Computed values

Calculations on V_N near the Si3N4/Al0.25Ga0.75N interface on the polar faces of Al0.25Ga0.75N (1.5 Å into the amorphous Si3N4 from interface 1, the metal face, (0001), of Al0.25Ga0.75N against Si3N4, at a site bonded to 1 Ga + 2 Si) with HSE06 (remark: one site in one model; a metastable level; the defect moves or rebonds away from this site; not converged with the cell's size; this method missed its lab check) yield a 0/-1 trap level above the valence band edge of amorphous Si3N4 of 1.53 eV and an Ec − E(0/-1), amorphous Si3N4 of 2.91 eV.
Calculations on N interstitial near the SiO2/Si3N4 interface (1.3 Å into the amorphous Si3N4 from interface 1, bonded to 1 N + 1 Si at charge +1, bonded to 1 N + 2 Si at charge -1) with HSE06 (remark: one site in one model; this method missed its lab check) yield a 0/-1 trap level above the valence band edge of amorphous Si3N4 of 2.68 eV, an Ec − E(0/-1), amorphous Si3N4 of 1.76 eV, a 0/-1 trap level above the valence band edge of amorphous SiO2 of 5.10 eV and an Ec − E(0/-1), amorphous SiO2 of 2.37 eV.